rev-vdW-DF2 predicts that CCH2CH2CO* dissociation to CCHCH2CO* + H* at the (0001) surface of ruthenium (remark: not checked against measurements) has a ΔEr (each adsorbed species calculated separately) of -0.06 eV.

rev-vdW-DF2 predicts that the reaction AlH* → Al* + H* on Al/Co-terminated CoAl(110) (remark: this method puts whole depositions too far uphill) has a ΔEr (each adsorbed species calculated separately) of -0.25 eV.